LAK ΔSCF on r²SCAN geometries run on amorphous InGaZnO4 of low density (5.24 g/cm³), In atom (neighbours O at 2.03, 2.09, 2.16, 2.20 and 2.29 Å; nearest metal Ga at 2.95 Å), defect-free, quenched sample 7 (remark: not checked against measurements; a learned potential made the glass) finished: E_B(In 3d) − ⟨E_B(In 3d, defect-free film)⟩ = 0.01 eV
r²SCAN+rVV10 run on TiN (100), bare, MoCl5 adsorbed on a full inhibitor layer of hexafluoroacetylacetone (enol) (bound by Hhfac → C5HO2F6* + ½ H2; 2.8 per nm²), 1.78 nm² cell (remark: not checked against measurements; the adsorbed precursor is ionized, so this holds only at about one per cell) finished: E_ads of the molecule (negative = bound) = -0.83 eV
r²SCAN-D4//PBE0-D3(BJ) run on the gas-phase reaction [Be(OH)2]2 → 2 Be(OH)2 (remark: not checked against measurements) finished: reaction enthalpy for dissociation at 298 K = 219.7 kJ/mol
PBE0-D3(BJ)//ωB97X-D3(BJ) run on gas-phase dissociative electron attachment e⁻ + AsH2(tBu) → AsH(tBu)⁻ + H (remark: not checked against measurements) finished: 0 K thermochemical limit for the reaction = 2.00 eV
scalar-relativistic MP2 run on F + Si system (two neutral atoms in free space), lowest electronic state found, relative to the separate atoms (remark: not checked against measurements) finished: interaction energy at a separation of 0.8 Å = 73.32 eV, interaction energy at a separation of 0.9 Å = 38.04 eV, interaction energy at a separation of 1 Å = 17.75 eV, interaction energy at a separation of 1.1 Å = 6.269 eV, interaction energy at a separation of 1.2 Å = -0.122 eV, interaction energy at a separation of 1.3 Å = -3.572 eV
r²SCAN with spin–orbit coupling + Boltzmann transport with a constant mean free path run on SrPdTl2 (Cmcm), r2SCAN structure, axes a < c < b (remark: not checked against measurements) finished: three-axis-averaged transverse orbital Δρ/ρ(0) at Bℓ = 100 T nm (ℓ the mean free path) = 2.7 %, three-axis-averaged transverse orbital Δρ/ρ(0) at Bℓ = 1000 T nm (ℓ the mean free path) = 80 %, longitudinal orbital magnetoresistance Δρ/ρ at Bℓ = 100 T nm, averaged over three axes = 0.76 %, longitudinal orbital magnetoresistance Δρ/ρ at Bℓ = 1000 T nm, averaged over three axes = 13 %
ωB97X-D3(BJ) run on gaseous IO, name: iodine monoxide finished: zero-point energy = 0.043 eV, harmonic vibrational wavenumber = 700 cm⁻¹
r²SCAN-D4/SMD//B3LYP-D4 run on aqueous cleavage of the Si-O bond of Si(CH3)-O at a corner of the cage Si4O6, whose other corners bear H (a cluster model of a low-k organosilicate) by F⁻, 3 further explicit waters, etchant at 1 mol/L, associative path (remark: this method missed its lab check) finished: reactant-complex free energy at 25 °C, referenced to the free reactants = 37.6 kJ/mol, G_rel of the 1st TS (forming Si–F bond, 25 °C, zero at separated reactants) = 40.9 kJ/mol, free energy ΔG of the reaction intermediate referenced to infinitely separated reactants (adduct, 25 °C) = 23.6 kJ/mol, ΔG of TS2 vs. separated reactants (Si–O cleavage, 25 °C) = 31.3 kJ/mol, ΔG of the product complex vs. separated reactants (25 °C) = -36.5 kJ/mol
r²SCAN+rVV10 run on SiHMe3 adsorbed on a free monolayer of MoS2, with one top S in 16 missing, coverage 0.72 per nm², intact finished: slab deformation energy = 0.00 eV, deformation energy of the adsorbate = 0.00 eV, adsorbate-surface interaction energy E_int at the adsorbed geometry = -0.40 eV, nonlocal dispersion contribution to the adsorption energy = -0.30 eV
ωB97M-V//ωB97X-D3(BJ) run on the gas-phase dissociation SH(NEt2)⁻ (in loosely held pieces) → SH + NEt2⁻ (remark: not checked against measurements) finished: fragmentation energy at 0 K = 2.04 eV
HSE06-D3(BJ)//r²SCAN+rVV10 run on H-passivated Si(100)-(2×1), each dimer atom bonded to one H, reaction Si-H* + SiMe3Cl → Si-Cl* + SiHMe3 (ligand's swap with surface hydrogen), 1.18 nm² cell (remark: not checked against measurements; the saddle covers only part of the step) finished: activation energy from the adsorbed state = 1.61 eV, transition state energy with respect to the isolated reactants = 1.18 eV, reverse barrier from the adsorbed products = 1.38 eV, overall reaction barrier, maximum energy rise from any state to a subsequent state, including product desorption = 1.61 eV
HSE06 run on beta-trisilicon tetranitride (P63/m, #176), nitrogen vacancy defect, on the N site with 3 Si neighbours at a mean 1.73 Å, net spin 0 μB at charge +1 and 1 μB at charge 0 (remark: such energies were too low in their lab check) finished: vertical emission energy for radiative electron capture at charge state +1 = 1.78 eV, vertical electron photoionization energy of the defect in charge state 0 = 3.95 eV, vertical emission energy for radiative hole capture at charge state 0 = 1.82 eV, vertical optical transition energy for hole ionization at q = +1 = 3.99 eV
r²SCAN+rVV10//rev-vdW-DF2 run on reaction Rh(cod)(Cp)* + O* → Rh(cod)* + cyclo[CH(O)CHCHCHCH]* on Rh(111), cod: 1,5-cyclooctadiene (remark: this method puts whole depositions too far uphill; the slab's lower magnetic state isn't used) finished: Δ_rE for separately adsorbed species = -1.09 eV
ωB97M-V//ωB97X-D3(BJ) run on gaseous ZrCl2(NMe2), name: dichloro(dimethylamido)zirconium finished: Zr 4d weight in the excess-electron MO of the relaxed anion = 60 %, Zr 5s weight in the excess-electron MO of the relaxed anion = 36 %, fraction of the excess-electron orbital not spanned by the occupied free-atom shells at the anion equilibrium geometry = 4 %, RMS orbital radius of the additional electron in the relaxed negative ion = 2.1 Å
rev-vdW-DF2 run on formation of SiCl* and an adsorbed iodine atom from SiClI* on silicon-terminated C49-type TiSi2(021) (Miller indices for a < c < b) (remark: not checked against measurements) finished: Δ_rE for separately adsorbed species = -0.85 eV
TASK on r²SCAN geometries run on R3m InGaZnO4 with Lu substituted for 6.25% of the Zn atoms (7.7×10²⁰ cm⁻³), crystal with Ga and Zn in separate layers, periodic array of neutral dopants, at the undoped r2SCAN lattice, no spin-orbit coupling (remark: not checked against measurements) finished: Fermi energy referenced to the CBM (RBA, dopant-free host, same electron density) = 0.918 eV, density of states at the Fermi energy for a rigid-band model of the pristine host with equal electron density = 1.5e+21 per eV per cm³
r²SCAN run on InP (F-43m), in shear on (111) along [-1-12], other stresses relaxed (remark: not checked against measurements; in r2SCAN an instability sets in before the peak) finished: shear strain (engineering) at peak stress = 35 %
DD-RSH-CAM run on α-arsenic(III) selenide, zirconium-for-arsenic substitution, on the 4e site with 3 Se neighbours at a mean 2.42 Å (remark: this charge state isn't settled) finished: d_NN(Zr–Se) at q = -2 = 2.63 Å, distance of the Zr atom from the lattice site, charge -2 = 0.71 Å
ωB97M-V//ωB97X-D3(BJ) run on gas-phase dissociative ionization e⁻ + SiH3(NEtMe) → SiH2(NEtMe)⁺ + H + 2 e⁻ (remark: not checked against measurements) finished: 0 K thermochemical limit for the reaction = 9.92 eV
LAK on r²SCAN geometries run on a-Ga-Zn-O (cation ratio Ga:Zn = 1:1), Ga atom (bonded to 4 O at 1.88 to 1.89 Å), defect-free, quenched sample 1 (remark: such values missed their lab check; a learned potential made the glass) finished: ⁷¹Ga QCC (C_Q) = 12.7 MHz
ωB97M-V/C-PCM//B3LYP-D4 with no outer waters run on the aqueous equilibrium [Ge(OH)4] + C2H6O2 ⇌ [Ge(C2H5O2)(OH)3] + H2O, ligand, in any protonation state: ethylene glycol (remark: not checked against measurements, and ωB97M-V/SMD's mean absolute error on binding constants is 8.1 log units) finished: log10 equilibrium constant (25 °C) = -0.6
r²SCAN+rVV10 run on a free-standing (110) film of 8 cation layers cut from monoclinic (P21/c) Hf0.5Zr0.5O2, Hf and Zr in alternate planes, with 1 × (O replaced by NH) on each face per 38 Å² cell (remark: not checked against measurements; sensitive to the arrangement of H) finished: cation layer 1–2 spacing change vs. bulk (layer 1 on the higher-E_vac side) = -15.1 %, cation layer 2–3 spacing change vs. bulk (layer 1 on the higher-E_vac side) = 6.6 %, cation layer 3–4 spacing change vs. bulk (layer 1 on the higher-E_vac side) = -4.7 %, cation layer 4–5 spacing change vs. bulk (layer 1 on the higher-E_vac side) = 2.7 %, cation layer 5–6 spacing change vs. bulk (layer 1 on the higher-E_vac side) = -4.8 %, cation layer 6–7 spacing change vs. bulk (layer 1 on the higher-E_vac side) = 6.6 %
transition-state theory on r²SCAN+rVV10 run on amorphous SiO2 with 4.1 OH per nm², reaction O-[C4H12NSi]* + Hf(OtBu)4 → O-Hf(OtBu)3* + [C4H12NSi]OtBu (Hf(OtBu)4 = tetrakis(tert-butoxo)hafnium) at a full inhibitor layer of bis(dimethylamino)dimethylsilane (bound by SiMe2(NMe2)2 + H* → SiC4H12N* + C2H7N; 2.1 per nm²), less one molecule per cell,, 1.45 nm² cell, gas at 10 Pa (remark: not checked against measurements; crowded by its periodic images; from a constrained structure, not a true saddle; one patch of a glass that a learned potential made; the reference layer relaxed to a lower form; the slab has a lower form; with estimated vibrations) finished: log10 of the net rate per site in s⁻¹ at 150 °C, ignoring competing reactions = -16.7, log10 of the net rate per site in s⁻¹ at 250 °C, ignoring competing reactions = -14.6, log10 of the net rate per site in s⁻¹ at 350 °C, ignoring competing reactions = -13.1
LC-ωPBE-D3(BJ)/SMD//B3LYP-D4 run on the aqueous oxidation of the Si-Si bond of SiH(OSiH3)(SiH3)-SiH3 (a cluster model of silicon's native oxide) by peracetic acid, 3 further explicit waters, etchant at 1 mol/L, multistep oxidation (remark: this method missed its lab check) finished: reactant-complex free energy at 25 °C, referenced to the free reactants = 24.1 kJ/mol, ΔG(separated reactants → TS1) for Si-O formation with 2 H transfers at 25 °C = 65.7 kJ/mol, free energy ΔG of the reaction intermediate referenced to infinitely separated reactants (adduct, 25 °C) = 59.9 kJ/mol, Gibbs energy at 25 °C of the 2nd TS (forming bond Si–O, breaking bonds Si–Si and O–O) minus that of the separated reactants = 105.0 kJ/mol, ΔG of the product complex vs. separated reactants (25 °C) = -495.2 kJ/mol